DFT results

| crystal | space group | case | method | remark | result |
|---|---|---|---|---|---|
| B segregant at the N-terminated Cu(111)/TiN(111) coincidence interface | - | solute coverage 1 atom per 0.66 nm², 4:3 coincidence cell, 30° rotation, TiN strained -2.4% and -2.4% | r2SCAN meta-GGA | not checked against measurements; an idealized interface, with no sites tried inside the TiN | free-surface segregation energy from an interstitial site in bulk Cu (negative if bound) (solute on the Cu fracture surface) -0.35 eV |
| surface reaction NH<sub>3</sub>_ads → NH<sub>2</sub>_ads + H_ads on Rh(111) with 3.0 × 10¹⁴ cm⁻² of preadsorbed CH<sub>2</sub>CHCH<sub>2</sub> | - | lateral cell area: 1.01 nm² | rev-vdW-DF2 | this method missed its lab check on clean surfaces' barriers | activation barrier from the adsorbed reactant 1.21 eV; reverse activation barrier from the separately adsorbed products 1.21 eV; energy of the transition state relative to the gas-phase reactant 0.44 eV; energy of the transition state less that on the clean surface, both relative to the gas 0.21 eV |
| AlMe2Cl adsorbed on Ge(100)-(2×1), with one Cl on each dimer atom | - | coverage 0.78 per nm², intact | RPA+rSE@PBEsol//r2SCAN+rVV10 | not checked against measurements; counts from the monomer, though the vapour can be largely dimers; at best metastable, as a reacted form is lower in r2SCAN+rVV10 | adsorption energy (negative if bound) -0.71 eV |
| oxygen-deficient Al-doped rutile TiO<sub>2</sub> (2 Ti-site Al and 1 O vacancy in 8 f.u.) | - | lowest-energy config. found, (100) film, ε<sub>biaxial</sub> = +1%, SG P1 | r2SCAN+rVV10 | not checked against measurements | strain energy relative to the stress-free cell 5.8 meV per formula unit; mean in-plane stress (positive if tensile) 3.0 GPa |
| bare Pt(111) | - | MoOF4 adsorbed, 1.07 nm² cell | rev-vdW-DF2//r2SCAN+rVV10 | this method missed its lab check on desorption; its electronic state is in doubt | molecular adsorption energy (negative if bound) -0.38 eV |
| OH-terminated amorphous SiO<sub>2</sub> (4.1 OH nm⁻²) | - | C atom (in a molecule with no bond to the surface; bonded to 2 H and 2 C; C-C 1.52 Å) of intact adsorbed butanal, adsorbate coverage of 0.69 per nm² | PBEsol ΔSCF on r2SCAN+rVV10 geometries | not checked against measurements; one small patch, and a learned potential made the glass; the surface is metastable, as it has a lower form; at best metastable, as a reacted form is lower | core-level C 1s binding-energy shift (relative to C bonded to 2 H and 2 C in gaseous butanal, 1.52 and 1.52 Å from its heavy neighbours) -0.49 eV |
| gas-phase dissociative electron attachment e⁻ + nPrCOOH → CH2C(O)OH⁻ + C2H5 | - | parent molecule: butyric acid | r2SCAN-D4//ωB97X-D3(BJ) | not checked against measurements | thermochemical threshold energy at 0 K 1.61 eV |
| Ru(0001), with a quarter layer of O in hcp hollows (2×2) | - | 1.01 nm² cell | RPBE//r2SCAN+rVV10 | - | work function 5.00 eV |
| (OH + H)/Si(100)-(2×1) (one pair per dimer, all OH on one side of the row) | - | Hf atom (in C6H16HfN2; bonded to 2 N, and to 2 O of the surface) of the adsorbed product of the step O-H* + O-Hf(NEtMe)3* → (O)2Hf(NEtMe)2* + HNEtMe (earlier: Hf(NEtMe)4 binds at O-H and loses NEtMe as HNEtMe), adsorbate coverage of 0.85 per nm² | PBEsol ΔSCF on r2SCAN+rVV10 geometries | its lab check passed, but had no case like this; its calibration, in a metal, may not carry over; the product may have lower forms; less sure, as electrons probably drifted into a level that the hole pulls down; less sure for a transition metal in a compound | core-level Hf 4f7/2 binding energy (from the vacuum level of the adsorbate-free surface, calibrated to one measured line) 19.94 eV |
| gaseous SiMe(OMe)⁻ | - | doublet, anion of: methoxo(methyl)silicon | ωB97X-D3(BJ) | more diffuse functions might bind the anion more; the ion is at best metastable | Si-C distance (center to ligand) 1.943 Å; Si-O distance 1.749 Å; C-Si-O angle 94 degrees |
| titanium disilicide | Fddd | exact stoichiometry, cell axes in order of increasing length a, b, c | RPBE + transition-state theory with r2SCAN vibrations | the same calculation in r2SCAN missed its lab check on diffusion in compounds; leaves out a mechanism that could be faster; a lower path may exist | Arrhenius activation energy at 300 °C of the net-transport (not tracer) diffusivity of Si (along a) 2.38 eV; log10 of the net-transport (not tracer) diffusivity of Si in cm²/s at 100 °C (along a) -33.4; log10 of the net-transport (not tracer) diffusivity of Si in cm²/s at 300 °C (along a) -22.2; log10 of the net-transport (not tracer) diffusivity of Si in cm²/s at 400 °C (along a) -19.1 |
| a-Si:H with 10 at.% H (H<sub>12</sub>Si<sub>108</sub> model) | - | reaction Si-Si + H2 → Si-H + H-Si of one molecule with one Si-Si bond, attack on Si with 4 Si neighbours at one 2.34 Å bond chosen for a low-lying transition state, the departing Si having 4 Si neighbours at 93°, 104° and 139° to the bond | PBE0-D3(BJ) on r2SCAN+rVV10 geometries | barely checked against measurements; a learned potential made the glass; other bonds change too; probably about 0.2 eV too low, to judge by coupled cluster on molecules; the highest of 3 saddles | activation barrier (from the molecule's lowest state beside the bond) 0.79 eV |
| gaseous Se(iPr)⁺ | - | cation of: isopropylselenium | ωB97M-V//ωB97X-D3(BJ) | - | ground-state spin multiplicity 3 |
| Al(CH<sub>3</sub>)Cl(ads) → AlCl(ads) + CH<sub>3</sub>(ads) on Al<sub>3</sub>Ti(110) with Al termination | - | - | r2SCAN+rVV10//rev-vdW-DF2 | this method puts whole depositions too far uphill | reaction energy (each species adsorbed separately) 0.56 eV |
| La<sub>3</sub>Ir<sub>2</sub> intermetallic | R-3 | structure optimized with r2SCAN | r2SCAN + SOC + Boltzmann transport with a constant relaxation time | the same calculation in r2SCAN missed its lab check on Hall coefficients for a constant mean free path; the structure isn't fully relaxed | ordinary weak-field Hall coefficient at 295 K (negative if electron-like) (field along a) 3.14 ×10⁻¹⁰ m³/C; ordinary weak-field Hall coefficient at 295 K (negative if electron-like) (field along c) -12.4 ×10⁻¹⁰ m³/C; ordinary weak-field Hall coefficient at 295 K (negative if electron-like) (averaged over directions) -2.04 ×10⁻¹⁰ m³/C |
| TaB | Cmcm | r2SCAN structure, axes c < a < b | DFT (PBEsol) | - | ballistic conductance per area (across the (001) plane) 0.570 ×10¹⁵ S/m²; ballistic conductance per area (across the (100) plane) 0.455 ×10¹⁵ S/m²; ballistic conductance per area (across the (010) plane) 0.563 ×10¹⁵ S/m²; ballistic conductance per area (across the (110) plane) 0.472 ×10¹⁵ S/m²; ballistic conductance per area (across the (101) plane) 0.497 ×10¹⁵ S/m²; ballistic conductance per area (across the (011) plane) 0.571 ×10¹⁵ S/m² |
| gas-phase reaction Al(N(CH3)2)2(CH3) → Al(N(CH3)2)(CH3) + N(CH3)2 | - | - | ωB97M-V//PBE0-D3(BJ) | not checked against measurements | reaction enthalpy at 298 K 391.1 kJ/mol |
| bare NiAl(110) | - | Cl atom (bonded to Al and 2 Ni of the surface) of reacted WCl6 (split into Cl4W (on Al and Ni) and 2 × Cl (on Al and Ni)), coverage 1.08 per nm² | RPBE ΔSCF on r2SCAN+rVV10 geometries | not checked against measurements; other products may be lower | core-level Cl 2p3/2 binding-energy shift (relative to Cl bonded to W in gaseous WCl6, after adding the adsorbate-free surface's work function) -1.96 eV |
| an isolated pair of neutral Sc and Bi atoms | - | lowest electronic state found, relative to the separate atoms | scalar-relativistic MP2 | not checked against measurements; lacks spin-orbit coupling, which matters here | interaction energy (1.1 Å apart) 136.4 eV; interaction energy (1.2 Å apart) 93.30 eV; interaction energy (1.3 Å apart) 64.08 eV; interaction energy (1.4 Å apart) 43.53 eV; interaction energy (1.5 Å apart) 29.06 eV; interaction energy (1.6 Å apart) 20.24 eV |
| a shorted capacitor of polar (Pca21) Hf0.5Zr0.5O2 (111) between Ru(0001) electrodes | - | 6 cation planes thick, ordered alloy, hcp Ru strained to fit the film, abrupt single-domain model, polarization counted from cubic fluorite, with 1/2 O removed and 1/2 F added for each outermost cation at its top interface, polarized toward the top interface | PBEsol on r2SCAN+rVV10 geometries | not checked against measurements; includes any change in the interface's reconstruction | energy change from the stoichiometric interface (relative to O2 and F2 at 0 K, uncorrected) -0.11 eV per O replaced |
| one Sn atom on an ideal, vacancy-free GaSe ML membrane (freestanding) | - | adsorption site, 64-atom periodic sheet | r2SCAN+rVV10 | - | highest filled level relative to the vacuum (on the atom's side) -4.37 eV; lowest empty level relative to the vacuum (on the atom's side) -3.62 eV |
| aluminum | Fm-3m | step edge parallel to [011] between (100) terraces, obtained from the unreconstructed stepped (5 -1 1) surface with single-layer steps and 7.1 Å terraces | LDA on rescaled PBEsol geometries | the same calculation in r2SCAN+rVV10 missed its lab check | step formation energy per period 117 meV; step formation energy per length 41.4 meV/Å |
| interstitial O<sub>2</sub> in a-InGaZnO with In:Ga:Zn = 1:1:4 | - | at a site next to a void, relaxing in charge state 0 to triplet O<sub>2</sub> with one O–Zn bond of 2.48 Å and the other O not bonded to any metal, Fermi level at the CBM, relative to O<sub>2</sub> gas | HSE06 hybrid DFT | a learned potential made the glass; not checked against measurements, and a related check on crystals missed; without dispersion; one site in one model | formation energy (charge 0) 1.04 eV; formation energy (charge -1) 0.39 eV; formation energy (charge -2) -0.07 eV |
| interstitial H in a stack of monoclinic HfO2(010) between Mo(110) electrodes with 5.6 more O per nm² | - | 3.3 Å into the electrode, measured from interface 1, 9.4×10¹³/cm² | HSE06 hybrid DFT | one site in one model | Bader charge of the H atom -0.55 e |
| amorphous InGaZnO<sub>4</sub> cooled from the melt at 270 K/ps | - | Ga atom (neighbours O at 1.81, 1.87 and 1.89 Å; nearest metal In at 2.93 Å; 2.34 Å from the defect) with the most spin in its sphere at an O vacancy holding one H (charge 0; as H on metal; the missing O was bonded to 1 In, 1 Ga and 2 Zn; nearest metals Zn at 1.7 Å, In at 2.1 Å, Ga at 2.3 Å, Zn at 2.4 Å and In at 3.4 Å) | r2SCAN meta-GGA | not checked against measurements; a learned potential made the glass; it may ionize in a larger cell; this method's Ga and In couplings were 30 to 70% too small in two measured radicals; the isotropic part lacks core polarization; this form is never the stable one in HSE06 | isotropic ⁶⁹Ga hyperfine coupling 1471 MHz; principal ⁶⁹Ga hyperfine value (smallest in size) 1415 MHz; principal ⁶⁹Ga hyperfine value (middle in size) 1420 MHz; principal ⁶⁹Ga hyperfine value (largest in size) 1580 MHz |
| the gas-phase dissociative electron attachment e⁻ + Mo(CO)5(N2) → Mo(CO)5⁻ + N2 | - | - | r2SCAN-D4//ωB97X-D3(BJ) | not checked against measurements | thermochemical threshold energy at 0 K -1.22 eV |
| amorphous Al<sub>2</sub>O<sub>3</sub> surface with an OH density of 7.2 nm⁻² | - | reaction C6H5S* + H2 → PhSH + H* at a full inhibitor layer of benzenethiol (bound by PhSH + OH* → C6H5S* + H2O; 2.7 per nm²), A = 1.11 nm², P = 10 Pa | transition-state theory on ωB97M-V//r2SCAN+rVV10 | r2SCAN+rVV10 missed its lab check on layers' densities and losses; one patch of a glass that a learned potential made; the reference surface relaxed to a lower form; the slab has a lower form | Arrhenius activation energy of desorption of the gaseous product (250 °C) 1.00 eV; log10 of the rate constant of desorption of the gaseous product in s⁻¹ (250 °C) 8.3 |
| dimolybdenum nitride | I4<sub>1</sub>/amd | W<sub>i</sub> | RPBE on r2SCAN geometries | not checked against measurements; the host's order may not be its lowest; the perfect host can distort, which makes this less sure; the ideal crystal is unstable in this method; a lower, rearranged form of the interstitial may be missing; it pushes an atom of Mo off its site | solution energy (against bulk W) 6.50 eV |
| reaction TiCpNCl2* → TiCpNCl* + Cl* on N/Ti-terminated TiN(100) | - | - | r2SCAN+rVV10//rev-vdW-DF2 | the same calculation in rev-vdW-DF2 missed its lab check | activation barrier from the adsorbed reactant 0.55 eV |
| reaction AlH(dmap)* → Al(dmap)* + H* on Al-terminated θ-CuAl2(001) | - | dmap: 1-dimethylamino-2-propoxide | rev-vdW-DF2 | this method missed its lab check; the saddle has no imaginary mode on a rigid slab; the surface itself rearranges | activation barrier from the adsorbed reactant 0.61 eV |
| amorphous In-Ga-Zn-O (In:Ga:Zn = 3:1:1) | - | O atom (of a hydroxyl; neighbours In at 2.12 Å (which has 7 O), In at 2.18 Å (6 O); H at 0.992 Å; 0.99 Å from the defect) at interstitial H (charge +1; as a hydroxyl; nearest metals In at 2.4 Å, In at 2.8 Å, Zn at 2.8 Å, In at 2.8 Å and In at 2.9 Å), 1 eV broadening applied, energy calibrant: measured ZnO peak | r2SCAN with a full core hole | such values missed their lab check; a learned potential made the glass | onset of the O K-edge absorption (where the cross-section reaches 0.25 Mb) 532.84 eV; centroid of the O K-edge absorption (over 528 to 548 eV) 539.50 eV; peak energy of the O K-edge absorption (1st of 4 peaks) 534.4 eV; peak energy of the O K-edge absorption (2nd of 4 peaks) 536.2 eV; peak energy of the O K-edge absorption (3rd of 4 peaks) 539.3 eV; peak energy of the O K-edge absorption (4th of 4 peaks) 541.2 eV |
| wurtzite AlN co-doped with Mg (16.7% of cation sites) and Ta (8.33% of cation sites) | - | (0001) film, in-plane biaxial strain +3%, a single quasi-random Al<sub>36</sub>Mg<sub>8</sub>Ta<sub>4</sub>N<sub>48</sub> configuration | r2SCAN meta-GGA | not checked against measurements | lattice constant a 3.279 Å; lattice constant c 4.900 Å |